Relaxed structures from a DFT study of Fe on Ga's site at the perfect screw dislocation in GaAs (F-43m)

They can include metastable forms and reference structures, such as a clean host or a free molecule. Learned potentials proposed many of the starting structures, and made any amorphous part.

The defect in the dipole's cell (As288FeGa287, charge +2, net moment 3.4 μB), relaxed in r2SCAN:
576
Lattice="21.2493 -19.6576 2.0034 20.655 19.6576 -2.0062 0 0 16.0337" pbc="T T T"
Ga 30.107 10.239 -0.985
As 27.774 9.476 -0.768
Ga 13.836 6.888 -0.671
As 13.841 9.343 -0.74
As 25.46 6.196 -0.571
Ga 16.153 10.179 -0.594
Ga 23.121 10.263 -0.575
As 16.151 12.635 -0.557
Ga 25.429 13.559 -0.602
As 18.508 6.125 -0.503
Ga 20.816 6.968 -0.49
As 20.808 9.423 -0.532
As 23.113 12.72 -0.512
Ga 18.46 13.476 -0.474
Ga 18.534 3.673 -0.356
As 18.437 15.931 -0.325
Ga 20.737 16.784 -0.3
Ga 16.424 0.381 -0.039
Ga 23.238 0.445 -0.045
Ga 40.728 0.403 0.026
As 20.663 19.234 -0.032
Ga 5.791 0.483 0.11
As 25.715 -3.645 0.412
Ga 14.119 -2.953 0.386
As 5.689 2.923 0.387
Ga 35.999 3.62 0.409
Ga 28.048 -2.848 0.521
As 33.676 2.762 0.561
Ga 8.004 3.695 0.624
As 11.851 -3.88 0.693
As 8.009 6.162 0.74
Ga 11.811 -6.294 0.769
As 30.399 -6.945 0.857
Ga 31.296 6.955 0.885
As 10.334 9.399 0.993
As 31.291 9.411 0.967
As 9.459 -6.965 1.112
Ga 10.329 6.937 1.071
Ga 32.701 -6.13 1.208
As 28.948 6.241 1.183
Ga 12.663 10.176 1.213
As 32.668 -3.629 1.311
As 12.724 2.784 1.334
Ga 28.898 3.816 1.265
Ga 26.612 10.283 1.282
As 15.015 6.09 1.377
Ga 24.294 7.003 1.446
As 17.322 9.379 1.426
As 24.293 9.458 1.414
As 26.614 12.743 1.356
Ga 14.977 13.454 1.431
Ga 7.041 -2.767 1.522
Ga 15.026 3.632 1.525
As 21.985 6.16 1.523
Ga 17.328 6.923 1.477
Ga 19.633 10.218 1.473
As 19.623 12.673 1.524
Ga 21.932 13.515 1.516
As 4.74 -3.639 1.579
Ga 35.014 -2.917 1.587
As 26.63 2.932 1.581
As 10.711 -0.568 1.662
As 19.706 2.852 1.684
Ga 22.005 3.706 1.668
As 21.899 15.968 1.676
As 34.854 -0.472 1.919
Ga 12.943 0.369 1.922
As 17.499 -0.452 2.03
As 24.386 -0.388 2.002
Ga 2.285 0.439 2
Ga 19.789 0.405 1.979
Ga 37.198 0.378 2.01
Ga 26.655 0.5 1.972
As 6.96 -0.332 2.093
As 20.01 -16.805 2.289
Ga 22.313 -15.952 2.306
As 22.202 -3.685 2.301
Ga 17.567 -2.904 2.283
As 22.286 -13.498 2.447
As 19.924 -6.983 2.449
As 15.267 -3.75 2.407
Ga 24.504 -2.837 2.351
As 37.165 2.819 2.375
Ga 4.536 3.73 2.408
Ga 17.633 -12.738 2.487
Ga 24.598 -12.663 2.522
As 17.622 -10.28 2.543
Ga 19.936 -9.442 2.497
Ga 15.278 -6.204 2.541
Ga 22.234 -6.143 2.458
As 15.315 -13.576 2.578
As 24.594 -10.204 2.556
As 26.908 -6.907 2.626
Ga 10.61 -2.913 2.612
Ga 26.907 -9.366 2.692
As 29.258 -3.628 2.669
As 9.176 3.013 2.725
Ga 32.503 3.648 2.711
Ga 12.967 -9.475 2.752
As 12.967 -7.026 2.77
Ga 29.24 -6.109 2.812
As 32.486 6.107 2.815
Ga 30.111 10.245 3.027
Ga 9.076 0.608 3.069
As 30.168 2.957 3.118
As 11.521 6.107 3.142
As 33.915 -7.026 3.2
Ga 8.288 -6.099 3.181
Ga 11.523 3.64 3.236
Ga 13.838 6.916 3.339
Ga 27.783 6.999 3.254
As 13.83 9.378 3.267
As 27.784 9.456 3.252
As 8.313 -3.629 3.358
Ga 31.546 -2.891 3.407
As 25.463 6.194 3.443
Ga 16.149 10.19 3.412
Ga 23.116 10.256 3.435
As 16.142 12.648 3.446
Ga 25.424 13.55 3.399
As 18.499 6.114 3.504
Ga 20.809 6.959 3.519
As 20.804 9.415 3.475
As 23.11 12.711 3.494
Ga 18.453 13.485 3.534
As 36.212 -3.747 3.568
Ga 3.544 -2.833 3.641
As 16.214 2.81 3.588
Ga 25.467 3.745 3.595
Ga 38.517 -2.903 3.693
As 23.172 2.889 3.692
Ga 18.522 3.658 3.653
As 18.425 15.941 3.682
Ga 20.727 16.792 3.712
As 38.452 -0.451 3.943
As 3.389 -0.394 3.987
As 20.958 -0.423 4.002
As 27.777 -0.418 4.007
Ga 16.259 0.371 3.974
Ga 23.233 0.44 3.977
Ga 40.747 0.404 3.995
As 20.64 19.241 3.987
As 13.933 -0.482 4.073
Ga 5.656 0.439 4.072
Ga 33.877 0.381 4.088
Fe 29.791 0.833 4.067
As 23.482 -16.77 4.287
Ga 18.826 -15.998 4.321
As 18.734 -3.725 4.3
Ga 21.032 -2.874 4.276
Ga 18.759 -6.18 4.448
As 25.661 -3.672 4.424
Ga 14.074 -2.927 4.393
As 5.711 2.907 4.396
Ga 35.992 3.641 4.444
As 18.8 -13.542 4.472
As 25.762 -13.474 4.533
Ga 21.113 -12.701 4.459
As 21.101 -10.245 4.504
Ga 23.414 -9.411 4.544
As 16.451 -7.019 4.531
As 23.397 -6.954 4.489
Ga 27.962 -2.846 4.529
As 31.647 -0.559 4.487
Ga 14.155 -12.755 4.63
Ga 16.459 -9.473 4.564
Ga 25.709 -6.127 4.587
As 33.684 2.796 4.625
Ga 28.076 -12.657 4.707
As 14.147 -10.306 4.706
As 28.076 -10.204 4.717
As 11.741 -3.663 4.678
Ga 7.998 3.832 4.684
Ga 11.757 -6.148 4.77
As 7.988 6.253 4.764
Ga 30.402 -9.432 4.949
As 30.412 -6.976 4.872
Ga 31.281 6.929 4.888
As 10.339 9.408 5.004
As 31.285 9.391 4.972
As 9.449 -6.949 5.128
Ga 10.333 6.95 5.078
Ga 32.764 -6.305 5.205
As 28.963 6.131 5.207
As 32.809 -3.887 5.295
Ga 28.971 3.655 5.266
Ga 12.666 10.174 5.257
Ga 26.602 10.285 5.282
As 12.718 2.733 5.372
As 15.009 6.073 5.381
As 17.319 9.376 5.429
As 24.288 9.453 5.422
As 26.599 12.738 5.364
Ga 7.06 -2.81 5.496
Ga 15.023 3.608 5.541
As 21.981 6.158 5.53
Ga 17.322 6.916 5.484
Ga 24.289 6.999 5.455
Ga 19.632 10.218 5.478
As 19.626 12.676 5.526
Ga 14.983 13.442 5.454
Ga 21.937 13.521 5.52
As 4.745 -3.654 5.579
Ga 35.078 -2.951 5.597
As 26.639 2.901 5.589
Ga 9.04 0.555 5.674
As 19.702 2.851 5.69
Ga 22.001 3.705 5.676
As 21.91 15.977 5.677
As 35.15 -0.5 5.94
Ga 26.624 0.454 5.936
As 17.496 -0.461 5.977
As 6.832 -0.389 6.023
As 24.353 -0.397 6.035
Ga 2.28 0.44 6.043
Ga 19.776 0.402 5.955
Ga 37.391 0.384 6.015
Ga 12.848 0.328 6.137
As 20.007 -16.807 6.291
Ga 22.31 -15.96 6.308
As 22.19 -3.691 6.321
Ga 17.555 -2.909 6.277
As 15.258 -3.761 6.388
Ga 24.488 -2.84 6.372
As 37.2 2.816 6.379
Ga 4.532 3.728 6.389
As 22.287 -13.505 6.453
Ga 17.633 -12.732 6.5
Ga 24.598 -12.667 6.532
Ga 19.934 -9.441 6.509
As 19.92 -6.985 6.464
Ga 15.273 -6.215 6.536
Ga 22.229 -6.147 6.472
As 15.318 -13.563 6.603
As 17.622 -10.276 6.557
As 24.587 -10.213 6.564
As 26.895 -6.94 6.626
As 29.227 -3.678 6.636
Ga 12.958 -9.484 6.727
Ga 26.905 -9.397 6.695
As 12.956 -7.029 6.717
As 9.17 2.868 6.658
Ga 29.217 -6.136 6.807
Ga 10.608 -3.015 6.825
Ga 32.436 3.638 6.761
As 32.461 6.101 6.834
As 31.715 -0.652 7.017
Ga 30.104 10.232 7.029
As 10.694 -0.59 7.085
As 11.506 6.098 7.145
Ga 8.266 -6.108 7.2
Ga 31.578 -3.07 7.209
Ga 11.478 3.636 7.211
Ga 27.772 7.008 7.218
As 27.775 9.457 7.24
As 33.917 -7.032 7.272
As 30.127 2.84 7.28
Ga 13.837 6.885 7.346
As 13.842 9.338 7.277
As 8.27 -3.651 7.397
As 25.461 6.183 7.445
Ga 16.154 10.175 7.422
Ga 23.118 10.265 7.441
Ga 25.427 13.562 7.41
As 18.505 6.125 7.513
Ga 20.813 6.968 7.526
As 20.805 9.424 7.483
As 16.153 12.631 7.459
As 23.111 12.722 7.504
Ga 18.461 13.475 7.543
As 36.222 -3.762 7.605
Ga 3.559 -2.823 7.642
As 16.236 2.816 7.605
Ga 25.476 3.729 7.594
Ga 38.521 -2.908 7.718
As 23.169 2.889 7.699
Ga 18.532 3.672 7.662
As 18.441 15.93 7.692
Ga 20.74 16.785 7.718
Ga 33.849 0.323 7.888
As 38.468 -0.459 8.011
As 3.486 -0.38 8
As 20.904 -0.421 8.016
As 27.779 -0.399 7.99
Ga 16.424 0.381 7.978
Ga 23.185 0.441 7.986
Ga 40.745 0.405 8.035
As 20.666 19.235 7.985
As 14.185 -0.504 8.06
Ga 5.79 0.483 8.126
As 23.476 -16.767 8.297
Ga 18.843 -15.985 8.331
As 18.712 -3.722 8.309
Ga 21.01 -2.872 8.284
Ga 30 0.536 8.309
As 25.69 -3.664 8.425
Ga 14.119 -2.954 8.403
As 5.689 2.922 8.403
Ga 35.988 3.615 8.436
As 18.812 -13.534 8.479
As 25.765 -13.474 8.545
Ga 21.121 -12.696 8.465
As 21.107 -10.241 8.512
As 16.435 -7.015 8.542
As 23.407 -6.95 8.497
Ga 18.745 -6.178 8.457
Ga 28.001 -2.818 8.518
Ga 14.132 -12.745 8.644
Ga 16.445 -9.472 8.574
Ga 23.419 -9.406 8.553
Ga 25.72 -6.119 8.589
As 33.681 2.736 8.6
Ga 8.004 3.693 8.641
As 14.123 -10.284 8.716
As 28.076 -10.188 8.743
As 11.85 -3.882 8.709
Ga 28.072 -12.637 8.751
Ga 11.809 -6.298 8.786
As 8.009 6.159 8.758
As 30.407 -6.96 8.876
Ga 31.286 6.961 8.898
Ga 30.409 -9.424 8.962
As 10.336 9.393 9.012
As 31.29 9.416 8.984
As 9.457 -6.97 9.127
Ga 10.329 6.933 9.089
Ga 32.723 -6.187 9.233
As 28.942 6.247 9.2
Ga 12.668 10.158 9.239
As 32.723 -3.712 9.329
Ga 28.951 3.823 9.256
Ga 26.61 10.288 9.283
As 12.724 2.784 9.352
As 15.014 6.09 9.396
As 17.321 9.379 9.444
As 24.292 9.459 9.426
As 26.613 12.747 9.365
Ga 7.04 -2.766 9.538
Ga 15.026 3.632 9.543
As 21.984 6.162 9.538
Ga 17.327 6.923 9.495
Ga 24.294 7.004 9.453
Ga 19.633 10.218 9.49
As 19.623 12.674 9.542
Ga 14.984 13.44 9.453
Ga 21.932 13.516 9.533
As 4.738 -3.636 9.594
Ga 35.048 -2.941 9.605
As 26.663 2.908 9.587
As 10.711 -0.568 9.677
As 19.704 2.853 9.703
Ga 22.002 3.707 9.682
As 21.898 15.97 9.696
As 34.948 -0.492 9.92
Ga 12.944 0.369 9.939
Ga 26.615 0.443 9.939
As 24.346 -0.394 10.02
Ga 2.287 0.44 10.018
Ga 19.777 0.407 10.008
Ga 37.259 0.377 10.018
As 17.491 -0.452 10.054
As 6.957 -0.331 10.11
As 20.015 -16.804 10.303
Ga 22.317 -15.951 10.321
As 22.191 -3.691 10.318
Ga 17.564 -2.904 10.303
As 15.265 -3.75 10.426
Ga 24.489 -2.837 10.36
As 37.186 2.818 10.386
Ga 4.537 3.731 10.424
As 22.288 -13.497 10.463
Ga 17.63 -12.74 10.505
Ga 24.598 -12.662 10.539
Ga 19.933 -9.444 10.514
As 19.92 -6.986 10.467
Ga 22.229 -6.146 10.475
As 15.314 -13.58 10.598
As 17.62 -10.282 10.56
As 24.594 -10.203 10.572
As 26.91 -6.908 10.636
Ga 15.277 -6.204 10.559
As 29.266 -3.633 10.648
Ga 10.61 -2.913 10.628
Ga 26.907 -9.366 10.708
As 9.175 3.013 10.743
Ga 32.485 3.656 10.718
Ga 12.966 -9.473 10.769
As 12.967 -7.025 10.787
Ga 29.239 -6.106 10.818
As 32.482 6.116 10.828
Ga 30.031 0.616 10.892
Ga 30.111 10.258 11.038
Ga 9.075 0.607 11.085
As 33.926 -7.05 11.232
Ga 8.287 -6.097 11.194
As 30.134 3.023 11.22
As 11.522 6.106 11.161
Ga 27.767 7.039 11.241
Ga 11.522 3.639 11.254
As 13.831 9.374 11.295
As 27.778 9.486 11.259
As 8.313 -3.627 11.373
Ga 31.576 -2.953 11.364
Ga 13.839 6.913 11.361
Ga 16.15 10.187 11.433
Ga 23.117 10.256 11.448
Ga 25.425 13.55 11.413
As 18.499 6.115 11.522
As 25.463 6.198 11.45
Ga 20.809 6.961 11.534
As 20.805 9.416 11.491
As 16.143 12.644 11.472
As 23.111 12.712 11.51
As 36.226 -3.762 11.594
As 16.214 2.811 11.607
Ga 25.475 3.745 11.563
Ga 18.454 13.483 11.555
Ga 38.527 -2.908 11.715
Ga 3.543 -2.833 11.659
As 23.178 2.895 11.704
Ga 18.521 3.66 11.671
As 18.424 15.939 11.709
Ga 20.726 16.791 11.733
As 27.931 -0.325 11.931
As 38.469 -0.455 11.97
As 3.387 -0.393 12.007
As 20.961 -0.419 12.029
Ga 16.256 0.374 11.997
Ga 23.235 0.448 11.996
Ga 33.959 0.376 12.04
Ga 40.759 0.404 12.019
As 20.638 19.24 12.015
As 13.932 -0.48 12.092
Ga 5.654 0.44 12.09
As 31.728 -0.58 12.219
As 23.484 -16.769 12.303
Ga 18.84 -15.993 12.337
As 18.738 -3.723 12.32
Ga 21.036 -2.87 12.295
As 25.693 -3.638 12.422
Ga 14.075 -2.925 12.411
As 5.711 2.908 12.413
Ga 36.017 3.648 12.45
As 18.808 -13.537 12.487
Ga 21.119 -12.694 12.475
As 21.108 -10.237 12.52
As 16.454 -7.016 12.548
As 23.412 -6.939 12.503
Ga 18.762 -6.178 12.466
Ga 27.991 -2.767 12.479
As 25.763 -13.473 12.55
Ga 14.154 -12.752 12.645
Ga 16.46 -9.471 12.581
Ga 23.422 -9.399 12.56
Ga 25.726 -6.101 12.595
As 33.712 2.792 12.601
Ga 28.076 -12.656 12.723
As 14.148 -10.303 12.722
As 28.076 -10.203 12.733
As 11.742 -3.659 12.695
Ga 7.998 3.833 12.701
Ga 11.758 -6.142 12.786
As 7.988 6.255 12.781
As 30.41 -6.973 12.882
Ga 31.293 6.963 12.891
Ga 30.402 -9.43 12.964
As 10.337 9.413 13.021
As 31.291 9.417 12.985
As 9.449 -6.939 13.143
Ga 10.333 6.953 13.095
Ga 32.762 -6.309 13.225
Ga 28.919 3.802 13.243
As 28.952 6.236 13.209
As 32.804 -3.89 13.303
Ga 12.662 10.184 13.279
Ga 26.601 10.293 13.299
As 12.718 2.734 13.391
As 15.01 6.072 13.401
As 17.321 9.375 13.449
As 24.289 9.455 13.438
As 26.599 12.744 13.382
Ga 7.06 -2.809 13.512
As 21.982 6.161 13.546
Ga 17.323 6.916 13.503
Ga 24.29 7.001 13.464
Ga 19.635 10.217 13.496
As 19.629 12.675 13.546
Ga 14.977 13.446 13.474
Ga 21.94 13.519 13.538
As 4.746 -3.654 13.595
Ga 35.076 -2.964 13.611
As 26.64 2.947 13.59
Ga 15.023 3.608 13.56
Ga 9.04 0.556 13.691
As 19.705 2.853 13.706
Ga 22.003 3.709 13.685
As 21.912 15.976 13.696
As 35.147 -0.506 13.947
Ga 26.713 0.506 13.88
As 17.501 -0.457 13.997
As 6.832 -0.389 14.04
As 24.432 -0.379 14.023
Ga 19.782 0.405 13.979
Ga 37.394 0.381 14.036
Ga 2.278 0.439 14.066
Ga 12.845 0.329 14.155
As 20.015 -16.806 14.308
Ga 22.316 -15.957 14.325
As 22.216 -3.676 14.335
Ga 17.56 -2.905 14.296
As 15.262 -3.756 14.405
Ga 24.523 -2.827 14.378
As 37.208 2.816 14.39
Ga 4.533 3.729 14.407
As 22.291 -13.502 14.47
Ga 17.641 -12.725 14.515
Ga 24.601 -12.663 14.548
Ga 19.942 -9.433 14.526
As 19.932 -6.975 14.48
Ga 22.243 -6.135 14.487
As 15.327 -13.557 14.615
As 17.629 -10.269 14.573
As 24.59 -10.207 14.58
As 26.898 -6.93 14.639
Ga 15.278 -6.209 14.553
As 29.21 -3.665 14.619
Ga 12.965 -9.471 14.74
Ga 26.907 -9.39 14.71
As 12.96 -7.019 14.733
As 9.17 2.869 14.674
Ga 32.516 3.672 14.707
Ga 29.218 -6.129 14.816
Ga 10.608 -3.013 14.842
As 31.706 -0.612 14.755
As 32.471 6.127 14.835
As 10.693 -0.589 15.104
Ga 8.267 -6.105 15.217
Ga 31.535 -3.038 15.176
As 30.13 3.047 15.224
Ga 11.477 3.638 15.228
As 11.506 6.101 15.162
Ga 27.765 7.034 15.25
As 33.907 -7.017 15.299
As 8.27 -3.649 15.415
Ga 29.807 0.696 15.413
As 36.206 -3.756 15.632
As 16.238 2.817 15.622
Ga 25.463 3.746 15.598
Ga 38.509 -2.907 15.739
Ga 3.561 -2.825 15.66
As 23.169 2.892 15.711
Ga 33.831 0.369 15.865
As 38.443 -0.459 16.045
As 3.488 -0.381 16.019
As 20.943 -0.414 16.024
As 27.795 -0.397 16.04
As 14.184 -0.503 16.077
As 23.476 -16.767 16.317
Ga 18.851 -15.983 16.347
As 18.725 -3.715 16.324
Ga 21.026 -2.865 16.298
As 18.815 -13.532 16.495
Ga 21.125 -12.692 16.482
As 21.113 -10.236 16.528
As 23.417 -6.94 16.514
Ga 18.753 -6.172 16.472
As 25.766 -13.472 16.562
Ga 16.452 -9.465 16.59
Ga 23.425 -9.399 16.571
As 16.442 -7.008 16.557
Ga 25.733 -6.109 16.608
Ga 14.146 -12.731 16.654
As 14.129 -10.273 16.729
Ga 28.073 -12.633 16.768
As 28.076 -10.182 16.759
Ga 30.409 -9.414 16.978
